K3Zn2CoF9 (P-3m1) by DFT-HSE06 => calculated band gap 5.1 eV
Ag1 Mo1 O6 Ti1 (P1) by DFT-HSE06 => highest Ag on-site moment magnitude within atom-centered spheres 0.52 Bohr magnetons